Calculated properties

L12 MgAg3 (Pm-3m), averaged over orientations, single crystal with fully diffuse surfaces / r2SCAN + spin-orbit coupling + a Boltzmann size-effect model (remark: not checked against measurements; its bulk resistivity comes from a calculation that missed its lab check) / resistivity of a 5 nm wide square wire at 295 K: 20.2 uOhm cm / resistivity of a 10 nm wide square wire at 295 K: 11.7 uOhm cm / resistivity of a 20 nm wide square wire at 295 K: 7.30 uOhm cm / resistivity of a 50 nm wide square wire at 295 K: 4.66 uOhm cm
orthorhombic Cu₃Al (Pmmn), top-surface normal (110), J in the surface plane, J ⊥ [001], single crystal, p = 0, b > a setting / r2SCAN + a Boltzmann size-effect model (remark: not checked against measurements; its bulk resistivity comes from a calculation that missed its lab check) / resistivity of a 5 nm wide square wire at 295 K: 18.9 uOhm cm / resistivity of a 10 nm wide square wire at 295 K: 11.8 uOhm cm / resistivity of a 20 nm wide square wire at 295 K: 8.10 uOhm cm
D8m W₅Si₃, monocrystalline, zero surface specularity, mean over crystallographic orientations / PBEsol + a Boltzmann size-effect model (remark: not checked against measurements; its bulk resistivity comes from a calculation that missed its lab check) / resistivity of a 5 nm wide square wire at 295 K: 79.4 uOhm cm / resistivity of a 10 nm wide square wire at 295 K: 63.9 uOhm cm / resistivity of a 20 nm wide square wire at 295 K: 56.5 uOhm cm / resistivity of a 50 nm wide square wire at 295 K: 52.3 uOhm cm
L21 Cu₂ScAl, (110)-oriented single crystal, current in the (110) plane at 90° to [11̄0], completely diffuse boundary scattering at the surfaces / r2SCAN + a Boltzmann size-effect model (remark: not checked against measurements; its bulk resistivity comes from a calculation that missed its lab check) / resistivity of a 5 nm wide square wire at 295 K: 26.6 uOhm cm / resistivity of a 10 nm wide square wire at 295 K: 20.1 uOhm cm / resistivity of a 20 nm wide square wire at 295 K: 16.7 uOhm cm
AlB2-type ScB₂, monocrystalline, zero surface specularity, mean over crystallographic orientations / r2SCAN + a Boltzmann size-effect model (remark: not checked against measurements; its bulk resistivity comes from a calculation that missed its lab check) / resistivity of a 5 nm wide square wire at 295 K: 29.3 uOhm cm / resistivity of a 10 nm wide square wire at 295 K: 18.8 uOhm cm / resistivity of a 20 nm wide square wire at 295 K: 13.4 uOhm cm / resistivity of a 50 nm wide square wire at 295 K: 10.3 uOhm cm
orthorhombic ScGe (Cmcm), J ∥ [001] on (110), single crystal, Fuchs-Sondheimer-type diffuse surfaces with p = 0 / r2SCAN + a Boltzmann size-effect model (remark: not checked against measurements; its bulk resistivity comes from a calculation that missed its lab check) / resistivity of a 5 nm wide square wire at 295 K: 20.5 uOhm cm / resistivity of a 10 nm wide square wire at 295 K: 15.7 uOhm cm / resistivity of a 20 nm wide square wire at 295 K: 13.3 uOhm cm
C54 TiSi₂ (Fddd), (111)-oriented top face, current direction [11̄0], single-crystalline, specularity p = 0, setting with a < b < c / r2SCAN + a Boltzmann size-effect model (remark: not checked against measurements; its bulk resistivity comes from a calculation that missed its lab check) / resistivity of a 5 nm wide square wire at 295 K: 31.1 uOhm cm / resistivity of a 10 nm wide square wire at 295 K: 21.0 uOhm cm / resistivity of a 20 nm wide square wire at 295 K: 15.8 uOhm cm
cubic TiCr₂ (Fd3̄m), J ∥ [101̄] on (111), single crystal, Fuchs-Sondheimer-type diffuse surfaces with p = 0 / r2SCAN + a Boltzmann size-effect model (remark: not checked against measurements; its bulk resistivity comes from a calculation that missed its lab check) / resistivity of a 5 nm wide square wire at 295 K: 38.8 uOhm cm / resistivity of a 10 nm wide square wire at 295 K: 26.7 uOhm cm / resistivity of a 20 nm wide square wire at 295 K: 20.3 uOhm cm
hexagonal Al₅W (P6₃22), monocrystalline, zero surface specularity, mean over crystallographic orientations / r2SCAN + spin-orbit coupling + a Boltzmann size-effect model (remark: not checked against measurements; its bulk resistivity comes from a calculation that missed its lab check) / resistivity of a 5 nm wide square wire at 295 K: 60.6 uOhm cm / resistivity of a 10 nm wide square wire at 295 K: 36.0 uOhm cm / resistivity of a 20 nm wide square wire at 295 K: 23.4 uOhm cm / resistivity of a 50 nm wide square wire at 295 K: 15.8 uOhm cm
tetragonal PtCd (P4/mmm), monocrystalline, zero surface specularity, mean over crystallographic orientations / r2SCAN + a Boltzmann size-effect model (remark: not checked against measurements; its bulk resistivity comes from a calculation that missed its lab check) / resistivity of a 5 nm wide square wire at 295 K: 25.9 uOhm cm / resistivity of a 10 nm wide square wire at 295 K: 15.1 uOhm cm / resistivity of a 20 nm wide square wire at 295 K: 9.49 uOhm cm / resistivity of a 50 nm wide square wire at 295 K: 6.04 uOhm cm
tetragonal WSi2 (I4/mmm), (111) top surface, current in that plane and perpendicular to [1-10], single crystal with fully diffuse surfaces / r2SCAN + a Boltzmann size-effect model (remark: not checked against measurements; its bulk resistivity comes from a calculation that missed its lab check) / resistivity of a 5 nm wide square wire at 295 K: 76.3 uOhm cm / resistivity of a 10 nm wide square wire at 295 K: 42.2 uOhm cm / resistivity of a 20 nm wide square wire at 295 K: 25.1 uOhm cm
D8m Mo₅Si₃, (001)-oriented single crystal, current in the (001) plane at 90° to [100], completely diffuse boundary scattering at the surfaces / r2SCAN + a Boltzmann size-effect model (remark: not checked against measurements; its bulk resistivity comes from a calculation that missed its lab check) / resistivity of a 5 nm wide square wire at 295 K: 73.2 uOhm cm / resistivity of a 10 nm wide square wire at 295 K: 55.5 uOhm cm / resistivity of a 20 nm wide square wire at 295 K: 47.1 uOhm cm
cubic ordered Mg₀.₅Zn₀.₅Ag (Fm3̄m), monocrystalline, zero surface specularity, mean over crystallographic orientations / r2SCAN + a Boltzmann size-effect model (remark: not checked against measurements; its bulk resistivity comes from a calculation that missed its lab check) / resistivity of a 5 nm wide square wire at 295 K: 21.8 uOhm cm / resistivity of a 10 nm wide square wire at 295 K: 13.3 uOhm cm / resistivity of a 20 nm wide square wire at 295 K: 8.89 uOhm cm / resistivity of a 50 nm wide square wire at 295 K: 6.28 uOhm cm
tetragonal CaZn₂Al₂ (I4/mmm), (110)-oriented single crystal, current in the (110) plane at 90° to [11̄0], completely diffuse boundary scattering at the surfaces / r2SCAN + a Boltzmann size-effect model (remark: not checked against measurements; its bulk resistivity comes from a calculation that missed its lab check) / resistivity of a 5 nm wide square wire at 295 K: 26.2 uOhm cm / resistivity of a 10 nm wide square wire at 295 K: 19.0 uOhm cm / resistivity of a 20 nm wide square wire at 295 K: 14.9 uOhm cm
W, J ∥ [11̄1] on (110), single crystal, Fuchs-Sondheimer-type diffuse surfaces with p = 0 / r2SCAN + a Boltzmann size-effect model (remark: not checked against measurements) / resistivity of a 5 nm wide square wire at 295 K: 14.2 uOhm cm / resistivity of a 10 nm wide square wire at 295 K: 10.0 uOhm cm / resistivity of a 20 nm wide square wire at 295 K: 7.67 uOhm cm
tetragonal Ta₂Si (I4/mcm), monocrystalline, zero surface specularity, mean over crystallographic orientations / r2SCAN + spin-orbit coupling + a Boltzmann size-effect model (remark: not checked against measurements; its bulk resistivity comes from a calculation that missed its lab check) / resistivity of a 5 nm wide square wire at 295 K: 88.1 uOhm cm / resistivity of a 10 nm wide square wire at 295 K: 63.4 uOhm cm / resistivity of a 20 nm wide square wire at 295 K: 51.1 uOhm cm / resistivity of a 50 nm wide square wire at 295 K: 44.2 uOhm cm
L12 LaSn₃, J ∥ [101̄] on (111), single crystal, Fuchs-Sondheimer-type diffuse surfaces with p = 0 / r2SCAN + a Boltzmann size-effect model (remark: not checked against measurements; its bulk resistivity comes from a calculation that missed its lab check; the lattice has imaginary phonons at 295 K in one or more functionals) / resistivity of a 5 nm wide square wire at 295 K: 44.4 uOhm cm / resistivity of a 10 nm wide square wire at 295 K: 35.4 uOhm cm / resistivity of a 20 nm wide square wire at 295 K: 30.9 uOhm cm
CaCu2Ge2 (I4/mmm), (100) top surface, current along [010], single crystal with fully diffuse surfaces / r2SCAN + a Boltzmann size-effect model (remark: not checked against measurements; its bulk resistivity comes from a calculation that missed its lab check) / resistivity of a 5 nm wide square wire at 295 K: 43.1 uOhm cm / resistivity of a 10 nm wide square wire at 295 K: 27.0 uOhm cm / resistivity of a 20 nm wide square wire at 295 K: 19.0 uOhm cm
AlB2-type TaB₂ (P6/mmm), J ∥ [112̄0] on (0001), single crystal, Fuchs-Sondheimer-type diffuse surfaces with p = 0 / r2SCAN + a Boltzmann size-effect model (remark: not checked against measurements; its bulk resistivity comes from a calculation that missed its lab check) / resistivity of a 5 nm wide square wire at 295 K: 22.9 uOhm cm / resistivity of a 10 nm wide square wire at 295 K: 17.2 uOhm cm / resistivity of a 20 nm wide square wire at 295 K: 14.4 uOhm cm
rock-salt NbC, monocrystalline, zero surface specularity, mean over crystallographic orientations / r2SCAN + spin-orbit coupling + a Boltzmann size-effect model (remark: not checked against measurements; its bulk resistivity comes from a calculation that missed its lab check) / resistivity of a 5 nm wide square wire at 295 K: 38.4 uOhm cm / resistivity of a 10 nm wide square wire at 295 K: 31.1 uOhm cm / resistivity of a 20 nm wide square wire at 295 K: 27.7 uOhm cm / resistivity of a 50 nm wide square wire at 295 K: 25.8 uOhm cm
AlB2-type MgB₂, (101̄1)-oriented single crystal, current in the (101̄1) plane at 90° to [1̄21̄0], completely diffuse boundary scattering at the surfaces / r2SCAN + a Boltzmann size-effect model (remark: not checked against measurements; its bulk resistivity comes from a calculation that missed its lab check) / resistivity of a 5 nm wide square wire at 295 K: 25.7 uOhm cm / resistivity of a 10 nm wide square wire at 295 K: 15.9 uOhm cm / resistivity of a 20 nm wide square wire at 295 K: 10.9 uOhm cm
LaPt (Cmcm), averaged over orientations, single crystal with fully diffuse surfaces / r2SCAN + spin-orbit coupling + a Boltzmann size-effect model (remark: not checked against measurements; its bulk resistivity comes from a calculation that missed its lab check) / resistivity of a 5 nm wide square wire at 295 K: 52.3 uOhm cm / resistivity of a 10 nm wide square wire at 295 K: 37.4 uOhm cm / resistivity of a 20 nm wide square wire at 295 K: 30.1 uOhm cm / resistivity of a 50 nm wide square wire at 295 K: 26.0 uOhm cm
hcp Ca, J ∥ [1̄21̄0] on (101̄1), single crystal, Fuchs-Sondheimer-type diffuse surfaces with p = 0 / r2SCAN + a Boltzmann size-effect model (remark: not checked against measurements) / resistivity of a 5 nm wide square wire at 295 K: 44.8 uOhm cm / resistivity of a 10 nm wide square wire at 295 K: 27.0 uOhm cm / resistivity of a 20 nm wide square wire at 295 K: 17.9 uOhm cm
CrB-type NbB, (110)-oriented single crystal, current in the (110) plane at 90° to [001], completely diffuse boundary scattering at the surfaces / r2SCAN + a Boltzmann size-effect model (remark: not checked against measurements; its bulk resistivity comes from a calculation that missed its lab check) / resistivity of a 5 nm wide square wire at 295 K: 35.9 uOhm cm / resistivity of a 10 nm wide square wire at 295 K: 22.6 uOhm cm / resistivity of a 20 nm wide square wire at 295 K: 15.7 uOhm cm